Computed values

r2SCAN+rVV10 run on ordered Cs0.5K0.5F (Fd-3m, no. 227) finished: ΔE_f = -2.92 eV/atom
DFT-PBE run on Cs6Rb3GdTe6 (P1, no. 1) finished: ΔE_f = -1.08 eV/atom
r2SCAN+D4 run on Nb2Te2ICl5 (P2, no. 3) finished: crystallographic density D_x = 4.15 g/cm³, decomposition energy (negative if stable) = 33 meV atom⁻¹
r2SCAN+U run on SrCrTeO6 (Cc, no. 9) finished: crystallographic density D_x = 4.93 g/cm³, decomposition energy (negative if stable) = 14 meV atom⁻¹
DFT-r2SCAN run on NaPbGdCl6 (P-1) finished: crystallographic density D_x = 4.07 g/cm³, decomposition energy (negative if stable) = 8 meV atom⁻¹, cohesive energy of the solid = 3.83 eV/atom
DFT-r2SCAN run on ScPt2Al (Fm-3m, no. 225) finished: ΔE_f = -1.18 eV/atom
DFT-r2SCAN run on LiCo2Se2 (Cmcm, no. 63) finished: magnetic moment = 0.00 μB/atom
r2SCAN+U run on Rb2MgCrF6 (Pmc21, no. 26) finished: mean atomic volume = 14.3 A^3/atom
r2SCAN+rVV10 run on RbCuSb2Se2S2 (Cmcm) finished: K_0 = 48 GPa
DFT-r2SCAN run on VSiN2 (R-3m) finished: ΔE_f = -0.90 eV/atom
DFT-HSE06 run on AlHS2 (Cmc21, no. 36) finished: computed bandgap energy = 2.83 eV
DFT-HSE06 run on CsKGe2Cl6 (Fm-3m) finished: computed bandgap energy = 1.17 eV
vdW-DF-cx run on Sn2SeS (P21/m) finished: mean atomic volume = 25.0 A^3/atom
DFT-HSE06 run on MnSb2Te4 (R-3m) finished: computed smallest direct band-gap energy E_g,dir = 0.76 eV
DFT-r2SCAN run on Na6O(SO3)(SO4) (R3m, no. 160) finished: magnetic moment = 0.00 μB/atom
DFT-r2SCAN run on LiSr2AlGe2 (P-6m2, no. 187) finished: ΔE_f = -0.50 eV/atom
DFT-r2SCAN run on YScH4 (P4/mmm, no. 123) finished: ΔE_f = -0.76 eV/atom
r2SCAN+U run on MnCrO4 (manganese chromate) (Cmmm, no. 65) finished: crystallographic density D_x = 5.03 g/cm³, decomposition energy (negative if stable) = 19 meV atom⁻¹
r2SCAN+rVV10 run on CsKSnI6 (Cm, no. 8) finished: computed bandgap energy = 0.69 eV
optB86b-vdW run on IrTe2Br (Cmcm) finished: mean atomic volume = 27.8 A^3/atom
DFT-r2SCAN run on CuMgMn3O8 (C2/m, no. 12) finished: crystallographic density D_x = 4.54 g/cm³, cohesive energy of the solid = 4.74 eV/atom
DFT-r2SCAN run on Ti2VC3 (Immm, no. 71) finished: crystallographic density D_x = 5.22 g/cm³, decomposition energy (negative if stable) = 22 meV atom⁻¹, cohesive energy of the solid = 6.98 eV/atom, electronic density of states at the Fermi level N(E_F) = 0.34 per eV per atom
DFT-r2SCAN run on Na2HgSnS4 (I-42m, no. 121) finished: mean atomic volume = 26.9 A^3/atom
DFT-r2SCAN run on CsSnBr3 (cesium tin bromide) (R3c, no. 161) finished: mean atomic volume = 40.1 A^3/atom
DFT-r2SCAN run on LaOsIrB2 (Fdd2, no. 43) finished: mean atomic volume = 15.4 A^3/atom
DFT-PBE run on CsCu2VSe4 (Ama2, no. 40) finished: mean atomic volume = 28.0 A^3/atom
DFT-r2SCAN run on Ra11Sb4Se5 (C2/m, no. 12) finished: magnetic moment = 0.00 μB/atom
DFT-HSE06 run on CuZn2AlTe4 (I-42m, no. 121) finished: computed bandgap energy = 2.19 eV
r2SCAN+rVV10 run on monoclinic gadolinia finished: largest atom-resolved magnetic moment = 6.85 μ_B, saturation magnetic polarisation J_s = 0.00 T, energetic preference for ferromagnetism over the lowest-lying alternative ordering = -5 meV per magnetic atom
DFT-r2SCAN run on Na2CaAl2Si2B12 (I4/mmm, no. 139), treated as non-magnetic finished: computed bandgap energy = 0.00 eV
DFT-r2SCAN run on Li5Mn4Ni3Sn4 (P-43m, no. 215) finished: computed bandgap energy = 0.00 eV
DFT-PBE run on La2Ni5Os2B6 (C2/m) finished: mean atomic volume = 12.6 A^3/atom